Task: estimate the DD-PBE0 on HSE06 geometries result for an interstitial H atom next to an Al substitutional on Mg in rock-salt magnesium oxide (charge +1, spin 1/2, about Cs symmetry, nucleus: Mg with 1 H at 1.91 Å and 6 O at 2.08 to 2.18 Å, 1.91 Å from the atom with the most spin) (remark: this charge is never the stable one).
Answer: magnesium-25 quadrupole coupling constant eQV_zz/h -0.55 MHz and spin-up minus spin-down electron count in the atom's Voronoi cell -0.004 electrons